DFT results

| Compound | Case | Method | Remark | Result |
|---|---|---|---|---|
| acetylacetone dissociation (Hacac* → acac* + H*) on Pt(111) | Hacac: acetylacetone (enol), acac: acetylacetonate | optB88-vdW//rev-vdW-DF2 | not checked against measurements | reaction energy with each species adsorbed separately 0.33 eV |
| reaction CHC* → CH* + C* on Ru(0001) precovered with 3.9 CN per nm² | 1.02 nm² cell | rev-vdW-DF2 | not checked against measurements | reaction energy with each species adsorbed separately -0.11 eV |
| reaction Mo(CO)* → Mo* + CO* on Mo/N-terminated β-Mo2N(001) | - | RPBE//rev-vdW-DF2 | this method puts whole depositions too far uphill | reaction energy with each species adsorbed separately 0.17 eV |
| *SiClOCH(CH2N(CH3)2)(CH3) dissociation to *dmap + *SiCl on the Si termination of NiSi2(111) | dmap: 1-dimethylamino-2-propoxide | r2SCAN+rVV10//rev-vdW-DF2 | not checked against measurements | reaction energy with each species adsorbed separately -0.21 eV |
| the reaction SiBr2* → SiBr* + Br* on Si-terminated NbSi2(10-12) | - | RPBE//rev-vdW-DF2 | not checked against measurements | reaction energy with each species adsorbed separately -0.93 eV |
| amorphous Si3N4 with 4.3×10¹⁴ cm⁻² NH2 and 4.3×10¹⁴ cm⁻² NH | reaction Hacac → acac* + H* (by O-H scission, opening one of the surface's Si-N bonds; Hacac = acetylacetone (enol)), 1.16 nm² cell | r2SCAN+rVV10 | not checked against measurements; its edge-sharing tetrahedra may be unusually reactive; one patch of a glass that a learned potential made; the slab has a lower form | ΔE_rxn (separated reactants → adsorbed products) -0.75 eV |
| reaction Rh(Me-amd)(CO)* → Rh(CO)* + Me-amd* on Rh(111) | Me-amd: N,N'-dimethylacetamidinate | rev-vdW-DF2 | this method puts whole depositions too far uphill | reaction energy with each species adsorbed separately 0.49 eV |
| non-crystalline InGaZnO4 with 6.9 surface OH groups per square nanometer | reaction Hf(NMe2)4 → Hf(NMe2)3* + NMe2* (Hf(NMe2)4 = tetrakis(dimethylamido)hafnium), 1.16 nm² cell | optB88-vdW//r2SCAN+rVV10 | not checked against measurements; one patch of a glass that a learned potential made; the slab has a lower form | ΔE_rxn (separated reactants → adsorbed products) -1.98 eV |
| amorphous SiBCN containing 8 atomic percent hydrogen (modeled as Si28B24N54C8H10) | reaction B-N + NH3 → B-NH2 + H-N of one molecule with one B-N bond, lowest found in a search over such bonds | r2SCAN on r2SCAN+rVV10 geometries | the same calculation in r2SCAN+rVV10 missed its lab check on reaction energies; the glass is a bond-switching model; this glass's gap and easiest reactions may be those of defects | ΔE_r with respect to the isolated gas molecule and the empty glass host (exothermic if < 0) -1.96 eV |
| Ir(211): cyclo[CCCHCHCHCH]* → cyclo[CCCCHCHCH]* + H* | - | optB88-vdW//rev-vdW-DF2 | not checked against measurements | reaction energy with each species adsorbed separately -0.12 eV |
| Al(CH3CH(CH2)CH3)_ads → Al_ads + CH3CH(CH2)CH3_ads on RuAl(100) (Al termination) | - | r2SCAN+rVV10//rev-vdW-DF2 | this method puts whole depositions too far uphill | reaction energy with each species adsorbed separately -0.08 eV |
| reaction CH3N(C)CH3* + O* → CH3N(C)CH2* + OH* on the W(110) surface | - | RPBE//rev-vdW-DF2 | not checked against measurements | reaction energy with each species adsorbed separately 1.03 eV |
| amorphous HfO2 with 6.7 OH per nm² | reaction O-H* + MoO2Cl2 → O-MoO2Cl* + HCl at a full inhibitor layer of ethanol (bound by EtOH + OH* → C2H5O* + H2O; 5.9 per nm²), 1.19 nm² cell | r2SCAN+rVV10 | not checked against measurements; a surface atom is drawn up, over an unknown barrier; one patch of a glass that a learned potential made; the separated products may be too high | ΔE_rxn (separated reactants → separated products) 0.70 eV |
| surface step AlI3* + ScBr3* → AlBrI3* + ScBr2* on the Al/Sc-terminated (111) face of Al3Sc | - | r2SCAN+rVV10//rev-vdW-DF2 | this method puts whole depositions too far uphill | reaction energy with each species adsorbed separately 1.56 eV |
| NiSi(010) surface step NH2(ad) → NH(ad) + H(ad) (Ni/Si-terminated, cell edges b < a < c) | - | r2SCAN+rVV10//rev-vdW-DF2 | not checked against measurements | reaction energy with each species adsorbed separately -0.41 eV |
| clean Cu(111) | reaction Hf(MeCp)2Me(OMe) → Hf(MeCp)2(OMe)* + Me* (Hf(MeCp)2Me(OMe) = methoxo(methyl)bis(methylcyclopentadienyl)hafnium) at a full inhibitor layer of acetylacetone (enol) (bound by Hacac → C5H7O2* + ½ H2; 2.7 per nm²), less one molecule per cell,, 1.48 nm² cell | rev-vdW-DF2//r2SCAN+rVV10 | not checked against measurements; the inhibitors move aside, over an unknown barrier | ΔE_rxn (separated reactants → adsorbed products) -0.17 eV |